First-principles data

1. monoclinic AlNbO4 [C2/m], at 600 K: r2SCAN κL along a 6.8 W/m-K, lattice thermal conductivity κl in the b direction 9.7 W/m-K, κL,c 7.2 W/m-K
2. AuIn3O6 [P-1, triclinic], evaluated at temperature T = 300 K: r2SCAN 3rd-order/2nd-order force ratio in percent for thermal displacements with classical statistics 15, 100 × τ_4ph⁻¹/τ_total⁻¹ for heat-carrying modes 8, percentage contribution of tunneling to thermal conductivity 4